Calculated properties

Gd2OSe2 in Pnma, orthorhombic was studied in DFT (r2SCAN), where its largest atomic moment equals 6.87 μB, its magnetisation equals 0.00 T and its lead of parallel spins over the best other order equals -5 meV per magnetic atom.
Within the study of doping limits (r²SCAN+rVV10, against HSE06's band edges), PdPS in Pbcn is found to have a n-type doping limit below the conduction-band bottom of -0.48 eV, a p-type doping limit above the valence-band top of -0.16 eV and a lower doping limit of -0.48 eV.
the YHg8Cd7O16 (010) surface in C2/m, monoclinic was studied in DFT (r2SCAN), where its work function equals 3.60 eV.
CaAg2Zn9 in I41/amd, tetragonal was studied in DFT (r2SCAN), where its energy of the cheapest swap of two unlike atoms equals -0.27 eV.